r²SCAN predicts that the (001) facet of AlGaMn₄ [P1̄, no. 2] (Mn₂Al termination above Mn₂Ga and, on the other side, Mn₂Ga termination above Mn₂Al) has a surface energy averaged over both terminations of 1.36 J m⁻² and a mean tensile surface stress τ (in-plane average) of 1.4 N/m. r²SCAN+rVV10 gives the (101̄0) facet of wurtzite AlSb (AlSb termination above AlSb) an out-of-plane displacement of outer aluminum atoms (positive away from the slab centre) of -0.61 Å and an out-of-plane displacement of outer antimony atoms (positive away from the slab centre) of 0.26 Å.